Q: What does HSE06 on r2SCAN geometries give for an O atom (bonded to 3 Zn; to 1 In and 3 Zn without the defect; 3.46 Å from the defect) at an O vacancy (charge +2; the missing O was bonded to 1 Ga and 3 Zn; nearest metals Zn at 2.2 Å, Zn at 2.3 Å, Zn at 2.3 Å, Ga at 2.7 Å and Zn at 3.2 Å) in amorphous mixed oxide of indium, gallium and zinc in the atomic proportions 1:1:2 (remark: such values missed their lab check; a learned potential made the glass)?
A: The quadrupole coupling C_Q of ¹⁷O is 2.11 MHz.